- CsTi₂Se₃S (space group R-3m, #166): DFT-PBE ρ 4.14 g/cm3, cohesive energy Ec 4.45 eV per atom, density of states at the Fermi level 0.55 per eV per atom
- Ba₂FeCrO₈ (space group P2₁/m, #11): r2SCAN+U ρ 4.62 g/cm3, E_compound − E_competing phases 61 meV/atom
- BaPd (space group P6₃/mmc, #194): DFT-PBE ρ 6.36 g/cm3, E_compound − E_competing phases -29 meV/atom, cohesive energy Ec 3.36 eV per atom, density of states at the Fermi level 0.22 per eV per atom
- CaBeSi (space group P63/mmc): DFT (r2SCAN) ρ 2.25 g/cm3, E_compound − E_competing phases 26 meV/atom, cohesive energy Ec 3.92 eV per atom, density of states at the Fermi level 0.20 per eV per atom
- uranium arsenide (UAs) (space group R-3m, #166): DFT (r2SCAN) ρ 10.12 g/cm3, E_compound − E_competing phases -245 meV/atom, cohesive energy Ec 5.37 eV per atom, density of states at the Fermi level 0.57 per eV per atom [experimental value: UAs (Fm-3m): cohesive energy 1046 kJ/mol (heats of formation); UAs (face-centred cubic, Fm-3m): density 10.77 g/cm³]
- TiZn (space group P4/mmm, #123): DFT (r2SCAN) ρ 6.11 g/cm3, cohesive energy Ec 3.33 eV per atom, density of states at the Fermi level 0.497 per eV per atom
- ThTe₂I₂ (space group C2/m, #12): vdW-DF3-opt2 ρ 6.31 g/cm3, E_compound − E_competing phases 4 meV/atom
- huntite-type gadolinium aluminum borate: DFT (r2SCAN) ρ 4.33 g/cm3, E_compound − E_competing phases -19 meV/atom, cohesive energy Ec 6.75 eV per atom
- EuThN₂ (space group R-3m, #166): DFT (r2SCAN) ρ 9.81 g/cm3, E_compound − E_competing phases -53 meV/atom, cohesive energy Ec 6.04 eV per atom, density of states at the Fermi level 0.65 per eV per atom
- Rh₂InTe (space group P4/nmm, #129): DFT-PBE ρ 8.56 g/cm3, E_compound − E_competing phases 88 meV/atom, cohesive energy Ec 4.32 eV per atom, density of states at the Fermi level 0.75 per eV per atom
- delafossite SmCuO₂: DFT (r2SCAN) ρ 6.20 g/cm3, E_compound − E_competing phases 34 meV/atom
- Ge₃Si₂Te₅ (space group Cm, #8): r2SCAN+D4 ρ 5.58 g/cm3